Q: What does DFT (PBE) give for a free-standing 2D crystal of stannous selenide (remark: doubtful: the cell's symmetry or starting geometry may have kept it from a lower structure)?
A: The electron affinity χ is 3.61 eV.

Q: What does DFT (PBE) give for a free-standing 2D crystal of Cu2WS2Se2 (remark: doubtful)?
A: The electron affinity χ is 4.14 eV.

Task: estimate the HSE06@PBE result for a free-standing 2D crystal of Sb2SeTe2 (+2.4% biaxial strain in its plane) (remark: doubtful).
Answer: electron affinity χ 4.23 eV

Task: estimate the MS2 result for a sheet of SnGeSe4.
Answer: electron affinity χ 5.56 eV

Task: estimate the PBE+D3 result for a sheet of BiInSb2Te6 (+2.4% biaxial strain in its plane) (remark: doubtful).
Answer: electron affinity χ 4.61 eV

Task: estimate the PW91 result for a free-standing 2D crystal of ordered Hf0.5Zr0.5O2 (+2% uniaxial strain in its plane, at right angles to a shortest lattice vector).
Answer: electron affinity χ 3.69 eV

Q: What does DFT (PBE) give for a free-standing 2D crystal of germanium(II) iodide?
A: The electron affinity χ is 3.87 eV.

Task: estimate the DFT (PBE) result for a free-standing 2D crystal of bismuth(III) bromide.
Answer: electron affinity χ 4.32 eV